ThCoNi4 (R-3m)
functional: DFT (r2SCAN)
magnetic moment: 0.4 μB per atom

YF3 (Cmcm)
functional: DFT-PBE
magnetic moment: 0.0 μB per atom